We ran LAK with a full core hole on r2SCAN geometries on an O atom (of a hydroxyl; neighbours Ga at 2.00 Å (which has 5 O), In at 2.28 Å (5 O); H at 0.982 Å; 0.98 Å from the defect) at interstitial H (charge +1; as a hydroxyl; nearest metals Ga at 2.4 Å, In at 2.6 Å, Ga at 2.8 Å, Ga at 2.9 Å and Zn at 3.0 Å) in non-crystalline InGaZnO4 (1 eV broadening, energy scale calibrated to ZnO's measured peak) (remark: such values missed their lab check; a learned potential made the glass; includes a lasting rearrangement of the glass) and found that its onset of the O K-edge absorption (where the cross-section reaches 0.25 Mb) is 533.29 eV, its centroid of the O K-edge absorption (over 528 to 548 eV) is 539.23 eV, its peak energy of the O K-edge absorption (1st of 2 peaks) is 535.3 eV and its peak energy of the O K-edge absorption (2nd of 2 peaks) is 537.9 eV.